Computed values

the trigonal MgCd<sub>2</sub>STe<sub>2</sub>(11-20) surface [P3m1] (4.4 Å thick layer) was studied in LDA, where its ionization energy equals 6.03 eV.
A sheet of InSbS [C2/m] (1 layer) was studied in optB86b-vdW, where its ionization energy equals 5.50 eV.
the trigonal CsSrBiBr<sub>6</sub>(11-20) surface [P312] (15.3 Å thick layer) was studied in HISS, where its ionization energy equals 7.68 eV.
the trigonal La<sub>2</sub>Pt<sub>2</sub>SbP(11-20) surface [P3m1] (4.4 Å thick layer) was studied in r2SCAN, where its ionization energy equals 3.37 eV.
Within HSE06, the tetragonal NaBeP(100) surface [P4/nmm] (5.6 Å thick layer) is found to have an ionization energy of 4.18 eV.
An atomically thin sheet of orthorhombic GeSbTe [Pnna] (thickness 1 layer) was studied in r2SCAN, where its ionization energy equals 5.21 eV.
Within HLE16, the monoclinic ScWN<sub>3</sub>(001) surface [P2<sub>1</sub>/m] (7.5 Å thick layer) is found to have an ionization energy of 6.69 eV.
An atomically thin sheet of monoclinic diindium pentatelluride (In<sub>2</sub>Te<sub>5</sub>) [C2/m] (3L) was studied in LDA, where its ionization energy equals 5.07 eV.